crystal  symmetry  case  method  remark  m_e* [m0]
RuO₄  C2/c  -2% isotropic strain within the (100) plane  rev-vdW-DF2  -  2.39
C10F8  P21/c  +2.4% uniaxial strain along [010]  rev-vdW-DF2  doubtful  8.06
SrCaGeO₄  Cmcm  -  GGA-PBEsol  -  0.41
Mg₃HgTi₄N₈  P1  -  r2SCAN meta-GGA  -  1.02